{"formula": "ZrSnS3Se", "sg": "P3m1", "case": "+1.5% uniaxial strain along [1-100]", "xc": "PBE+D3(BJ)", "remark": "doubtful", "CBM effective mass [m_0]": 0.46}
{"formula": "YAgO2", "sg": "#194", "case": "+1.2% biaxial strain in the (0001) plane", "xc": "HSE06@PBE", "calculated bandgap energy [eV]": 3.79}
{"formula": "rutile VO2", "sg": "P42/mnm", "xc": "PBEsol", "density of states N(E) averaged over approximately EF ± 0.2 eV [states/eV per atom]": 0.503, "DOS spin polarization near EF [%]": 83.25, "highest spin magnetic moment among all atomic sites [Bohr magnetons]": 0.801}
{"formula": "NiCu4Sn", "sg": "#186", "xc": "PBE", "ΔEf [eV atom⁻¹]": 0.08}
{"formula": "Y6ScAlN8", "sg": "#12", "xc": "PET-MAD-S 1.6+D3(BJ) (machine-learned potential)", "lowest Γ-point phonon frequency excluding acoustic modes (imaginary reported as negative) [cm-1]": -97.33}
{"formula": "ordered CdSe0.2Te0.8", "sg": "#139", "case": "at 2 GPa", "xc": "r2SCAN", "a-axis length [angstrom]": 4.199, "c [angstrom]": 29.87, "ρ_calc [g cm⁻³]": 7.262, "average nearest-neighbor distance ⟨dNN⟩ [angstrom]": 2.905, "d_min(Se–first shell) [angstrom]": 2.799, "longest Se–X distance (X = first-shell neighbor) [angstrom]": 2.969}
{"formula": "Pd5NiTe6", "sg": "#164", "case": "-0.75% uniaxial strain along [0001]", "xc": "PBE", "a-axis length [angstrom]": 4.193, "c [angstrom]": 16.87, "ρ_calc [g cm⁻³]": 8.768, "average nearest-neighbor distance ⟨dNN⟩ [angstrom]": 2.767, "d_min(Ni–first shell) [angstrom]": 2.699, "longest Ni–X distance (X = first-shell neighbor) [angstrom]": 2.724}
{"formula": "Zr3N2O3", "sg": "Cmc21", "xc": "PBE", "CBM effective mass [m_0]": 1.30}
{"formula": "ZrMo3N4", "sg": "#164", "xc": "PBEsol", "V/N [Å^3/atom]": 10.3}
{"formula": "La2RuAlO6", "sg": "P4/mmm", "case": "at 12 GPa", "xc": "LDA", "volumetric strain [%]": -4.640}
{"formula": "SbGa2P2As", "sg": "Imm2", "xc": "r2SCAN", "density of states N(E) averaged over approximately EF ± 0.2 eV [states/eV per atom]": 0.394}
{"formula": "cubic perovskite PbSnO3", "xc": "PBE", "a-axis length [angstrom]": 4.126}